First-principles data

Pm-3m Ti3AlN(110) on R-3m BaGeF6(01-12) / r2SCAN+rVV10 / shortest distance across: 1.91 Å / interface dipole: 0.461 eV